hexagonal lanthanum(III) oxide, Al_La defect, charge +1, spin 1/2, about Cs symmetry, nucleus: La with 7 O at 2.35 to 2.74 Å, 2.74 Å from the atom with the most spin, mean of 2 alike by DD-PBE0 on HSE06 geometries (remark: the isotropic part lacks core polarization) => isotropic part of the ¹³⁹La hyperfine tensor -14.9 MHz, lanthanum-139 axial hyperfine parameter b (with A∥ = a + 2b) -0.95 MHz